First-principles data

compound; space group; system; method; result
Sn₃PbBa₂O₉; P4/mmm; +3% uniaxial strain along [100]; DFT (r2SCAN); "ΔE vs. the undeformed cell 8.403 meV per atom; uniaxial normal stress (compression negative) 6.439 GPa"
Y3TaO7; C2221; +3.38% shear strain between [010] and [001]; DFT-PBEsol; "ΔE vs. the undeformed cell 4.724 meV per atom; τ 3.415 GPa"
24R-carborundum; R3m; +0.75% biaxial strain in the (0001) plane; DFT-PBEsol; "ΔE vs. the undeformed cell 2.091 meV per atom; mean in-plane normal stress in the tension-positive convention 4.327 GPa"
CuAu-ordered GaInP₂; -; +3% biaxial strain in the (001) plane; GFN1-xTB (tight binding); "ΔE vs. the undeformed cell 12.03 meV per atom; mean in-plane normal stress in the tension-positive convention 2.591 GPa"
Sn₃CdPb₂Te₆; P4/mmm; +1% uniaxial strain along [110], other dimensions held; MACE-MPA-0 (machine-learned potential); "ΔE vs. the undeformed cell 0.873 meV per atom; uniaxial normal stress (compression negative) 0.829 GPa"
cubic BaZrO3; Pm-3m; +2% biaxial strain in the (111) plane, other dimensions held; DFT-PBEsol; "ΔE vs. the undeformed cell 13.39 meV per atom; mean in-plane normal stress in the tension-positive convention 7.015 GPa"
Co4FePt3; I4/mmm; +2% biaxial strain in the (001) plane; PET-OMat-S (machine-learned potential); "ΔE vs. the undeformed cell 8.199 meV per atom; mean in-plane normal stress in the tension-positive convention 4.810 GPa"
InS; I4/mcm; +1.5% uniaxial strain along [001], other dimensions held; SevenNet-0 (machine-learned potential); "ΔE vs. the undeformed cell 1.198 meV per atom; uniaxial normal stress (compression negative) 0.982 GPa"